## Al(N(CH$_{3}$)$_{2}$)2 adsorbed on the Al-terminated RuAl(100) surface
rev-vdW-DF2 results
net Bader charge on the adsorbate: -0.59 e
work function change on adsorption (one adsorbate per 1.07 nm²): -0.54 eV
highest harmonic wavenumber of the adsorbate: 3000 cm-1

## the gas-phase reaction MoHF5 → MoF4 + HF
r2SCAN-D4//PBE0-D3(BJ) results
remark: not checked against measurements; the products need a change of spin
activation enthalpy at 298 K (one step): 87.7 kJ/mol